Computed values

HfCl$_4$ adsorbed on amorphous SiO$_2$ with 2.1 OSiMe3 and 2.1 OH per nm², 0.69 intact molecules per nm²
functional: ωB97M-V//r²SCAN+rVV10
remark: not checked against measurements; distant slab atoms move, so it may depend on the cell's size; one small patch, and a learned potential made the glass; the surface is metastable, as it has a lower form
adsorption energy (negative if bound): -1.58 eV